DFT results

HSE predicts that ordered Sr0.5Ca0.5F2 (I41/amd, No. 141) has a calculated band gap of 9.10 eV.
HSE predicts that CaHgI2 (R-3m) (+4.5% biaxial strain in the (11-20) plane, other dimensions held) has a calculated band gap of 4.22 eV.